## Mg₂HgCd₂S₄Se (Imm2)
DFT (PBEsol) results
DOS within ~0.4 eV of EF: 0.169 states/eV per atom

## Ga₄IrRu₂Sr (R3̄m)
DFT-LDA results
DOS within ~0.4 eV of EF: 0.532 states/eV per atom

## trigonal BaSi2 (P-3m1), (10-11) surface, 11.6 Å film
rMS-RPBEl results
DOS within ~0.2 eV of EF: 0.399 states/eV per atom

## Al₈Ir₂Ge (C2/m), tin replacing aluminum (15-fold site), Sn doping level: 12.5%
HSE06 hybrid DFT results
DOS within ~0.4 eV of EF: 0.157 states/eV per atom

## Ba2IrNiO6 (Fm-3m), Cu substituting for Ni, 1 in 4
DFT (PBEsol) results
remark: doubtful: the moment doesn't fit the electron count, so bands are partly filled on this k-mesh
DOS within ~0.4 eV of EF: 0.510 states/eV per atom
spin polarization ratio near the Fermi energy: 9.23 %
total spin moment per cell: 18.2 μB
maximum atom-resolved spin moment: 1.655 μB

## Ni2AuSn4 (R-3m), (11-20) surface, 6.3 Å film
HSE06 hybrid DFT results
WF: 4.37 eV

## Sn₃Au₂ (R3̄c), (112̄0) slab, 10.9 Å thick film
r2SCAN meta-GGA results
WF: 4.35 eV

## Al₅Cu₂NiRu₆ (P4mm), iron replacing ruthenium (site 3 of 6), Fe doping level: 16.7%
MGGAC results
remark: doubtful: the cells may be in different spin or electronic states, so their differences needn't come from the stated change
DOS within ~0.4 eV of EF: 0.674 states/eV per atom
total spin moment per cell: 5.233 μB

## SnGe (Cm), neutral missing germanium atom (next to 1 Ge and 3 Sn), 36-site supercell, μ_Sn at the Sn-rich limit
HSE06 hybrid DFT results
remark: doubtful: it includes the strain energy of another functional's geometry
ΔEf: 2.28 eV

## TiMnCoSn (F-43m), neutral Mn-on-Ti antisite, 32-atom cell, from the pure elements
SevenNet-0 (machine-learned potential) results
ΔEf: 1.59 eV

## W₂S₃Te, two-dimensional crystal
HSE06+SOC results
remark: doubtful
electron affinity (EA): 4.12 eV

## Ta₂HfGe₂ (P4/mbm)
DFT (PBEsol) results
wavenumber of the lowest-lying optical phonon at the Brillouin zone centre (negative if imaginary): 87.67 cm-1

## AgAlO2 (P63/mmc), (10-10) surface, 7.5 Å film
PET-MAD-S 1.6 (machine-learned potential) results
surface energy σ: 1.00 J/m^2

## Bi₃Mg₃Ca (R3̄), neutral missing magnesium atom, 28 atoms per supercell
r2SCAN meta-GGA results
DOS within ~0.4 eV of EF: 0.238 states/eV per atom

## FeSi (Pm-3m), Ga substituting for Fe, 1 in 16
SevenNet-l3i5 (machine-learned potential) results
ΔE_sub: 3.00 eV

## ZrHf₂SiC₄ (P3m1), (112̄0) slab, 5.2 Å thick film
HSE06 hybrid DFT results
computed bandgap: 1.15 eV

## Bi₂Sb₄SeTe₈ (Cm), two-dimensional crystal, layer count 1
r²SCAN+D3(BJ) results
hole eff. mass (directional harmonic avg.): 0.582 m_e

## Ti₂Hf₂CN₃ (P4/mmm), sulfur replacing carbon, site fraction 1/4
r2SCAN meta-GGA results
ΔE_sub: 0.47 eV

## Al₂Tl₄Mg₃ (C2/m)
BEEF-vdW results
remark: doubtful: it includes the strain energy of another functional's geometry
ΔHf: 0.20 eV per atom

## Ir₄TiSc₃ (P4/mmm), (110) slab, 8.7 Å thick film
DFT (PBEsol) results
surface energy σ: 2.05 J/m^2

## In₃Y₉N₂ (P3̄m1), phosphorus replacing nitrogen, site fraction 1/4
HSE06 hybrid DFT results
DOS within ~0.4 eV of EF: 0.629 states/eV per atom

## VHfS₂Te₂ (P2/m), arsenic replacing tellurium, site fraction 1/8
HSE06+D3(BJ) results
DOS within ~0.4 eV of EF: 0.304 states/eV per atom
spin polarization ratio near the Fermi energy: 31.71 %
total spin moment per cell: 5.492 μB
maximum atom-resolved spin moment: 1.734 μB

## Zn₆Cd₂SeS₅Te₂ (Cm)
Stillinger-Weber (force field) results
transverse wave speed cT in a polycrystalline solid: 2.636 km/s
θD from elastic constants: 305.8 K

## Ti₄MgN₅ (Immm), (010) slab, 6.3 Å thick film
EV93 results
WF: 2.25 eV